Simulation summary

Q: What does rev-vdW-DF2 with HSE06 band edges give for a Cl_{Se} center in 2H-MoSe2 [P6_3/mmc, #194] (with the pure elements as reservoirs) (remark: not checked against measurements)?
A: The ΔH_f (E_F = E_VBM + E_g/2) is 0.32 eV and the energetically most favorable charge state, Fermi level halfway between VBM and CBM is 1 e.